Computed values

We ran r²SCAN with HSE06 band edges on crystalline MoTc/HfO$_2$, interfacial oxygen 7 nm⁻² (remark: a learned potential made the glass; doubtful) and found that its Schottky barrier Φ$_p$ is 3.368 eV.
When largely disordered RuZr/Al$_2$O$_3$, interfacial oxygen 2 nm⁻² is calculated with r²SCAN with HSE06 band edges (remark: a learned potential made the glass; doubtful), the Schottky barrier Φ$_p$ is 4.723 eV.
We ran r²SCAN with hybrid band edges on amorphous La1O0.91N0.39 on 4H-SiC (remark: a learned potential made the glass) and found that its hole barrier height is 0.088 eV.
We ran r²SCAN with HSE06 band edges on crystalline Ti$_3$Nb/HfO$_2$ (remark: a learned potential made the glass; doubtful) and found that its Schottky barrier Φ$_p$ is 4.269 eV.
We ran r²SCAN with HSE06 band edges on CdTa/SiO$_2$ (remark: a learned potential made the glass; doubtful) and found that its Schottky barrier Φ$_p$ is 5.561 eV.
When Ba$_{0.6}$Zr$_{0.4}$O$_{1.4}$ in contact with GaN is calculated with r²SCAN with hybrid band edges (remark: a learned potential made the glass), the hole barrier height is 0.266 eV.
We ran r²SCAN with HSE06 band edges on crystalline CrTi/ZrO$_2$ (remark: a learned potential made the glass; doubtful) and found that its Schottky barrier Φ$_p$ is 4.229 eV.
When Ti$_3$Tc/ZrO$_2$ is calculated with r²SCAN with HSE06 band edges (remark: a learned potential made the glass; doubtful), the Schottky barrier Φ$_p$ is 4.075 eV.
We ran r²SCAN with HSE06 band edges on crystalline Ta$_3$Tl/Al$_2$O$_3$ (remark: a learned potential made the glass; doubtful) and found that its Schottky barrier Φ$_p$ is 4.25 eV.
We ran r²SCAN with HSE06 band edges on crystalline Pd$_3$Ru/HfO$_2$, interfacial oxygen 2 nm⁻² (remark: a learned potential made the glass; doubtful) and found that its Schottky barrier Φ$_p$ is 2.621 eV.
When Sc$_{0.8}$Sm$_{0.2}$O$_{0.91}$N$_{0.39}$ in contact with 4H-SiC is calculated with r²SCAN with hybrid band edges (remark: a learned potential made the glass; 4f levels left out), the hole barrier height is 0.572 eV.
When Ag/SiO$_2$ is calculated with r²SCAN with HSE06 band edges (remark: a learned potential made the glass; doubtful), the Schottky barrier Φ$_p$ is 5.248 eV.